DFT results

With LAK on r²SCAN geometries, we obtain for 3C-SiC (F-43m) containing 1.5×10²¹ cm⁻³ of substitutional Be_Si (3.12% of the Si sublattice) (neutral dopants in a periodic supercell, lattice constants fixed at the undoped r2SCAN values, 3m site symmetry, without SOC) (remark: not checked against measurements; another form is close in energy, and other methods may prefer it) a magnetic moment per dopant atom of 0.86 Bohr magnetons, a Be local moment of 0.03 Bohr magnetons and a contribution of Be's neighbours to the magnetic moment of 0.37 Bohr magnetons.
Calculations on Si (Fd-3m) with Mg on 1.56% of the Si sites (7.7×10²⁰ cm⁻³) (periodic array of neutral dopants, at the undoped r2SCAN lattice, no spin-orbit coupling) with LAK on r²SCAN geometries (remark: not checked against measurements; its carriers are neither clearly free nor bound) yield a magnetic moment per dopant atom of 1.96 Bohr magnetons, a Mg local moment of 0.06 Bohr magnetons and a contribution of Mg's neighbours to the magnetic moment of 0.42 Bohr magnetons.
Calculations on oxygen-doped AlSb (F-43m) with a dopant concentration of 5.4×10²⁰ atoms/cm³ (3.12% of the antimony replaced) (periodic array of neutral dopants, undoped r2SCAN+rVV10 lattice, site symmetry 3m, no SOC) with LAK on r²SCAN geometries (remark: not checked against measurements) yield a magnetic moment per dopant atom of 1 Bohr magnetons, an O local moment of 0.04 Bohr magnetons and a contribution of O's neighbours to the magnetic moment of 0.17 Bohr magnetons.
With HSE06 on r²SCAN geometries, we obtain for R3m-phase InGaZnO4 doped on the In site at Pb/(Pb + In) = 25 at.% (3.1×10²¹ Pb atoms/cm³) (host crystal with unmixed Ga and Zn layers at its undoped r2SCAN lattice constants, regularly spaced neutral dopants, without spin-orbit effects) (remark: not checked against measurements; unreliable, as the coarse k-mesh may polarize the carriers falsely; its carriers are neither clearly free nor bound) a magnetic moment per dopant atom of 0.92 Bohr magnetons, a Pb local moment of 0.33 Bohr magnetons and a contribution of Pb's neighbours to the magnetic moment of 0.59 Bohr magnetons.